DFT results

At the r²SCAN+rVV10 level, NbAgSiS4 (Pnma) shows a cell volume per atom of 19.4 A^3/atom.